DFT results

Calculations on the monocation [Al(H3SiO4)(OH)(H2O)4]⁺ in water solution (octahedral, singlet, ligand bound by 1 O, protonated at O ×3; ligand, in any protonation state: silicate) with ωB97M-V/SMD//B3LYP-D4 with no outer waters yield an E_HOMO of -10.740 eV, a LUMO level (possibly a diffuse orbital) of 0.378 eV, a ΔG_solv (implicit solvent) of -339.2 kJ/mol and a dipole moment about the center of mass of 2.01 D.

Calculations on C7H3NO4²⁻ in water (singlet; ligand, in any protonation state: dipicolinate) with ωB97M-V/SMD//B3LYP-D4 with no outer waters yield an E_HOMO of -9.342 eV, a LUMO level (possibly a diffuse orbital) of 0.897 eV, a ΔG_solv (implicit solvent) of -827.9 kJ/mol and a dipole moment about the center of mass of 13.99 D.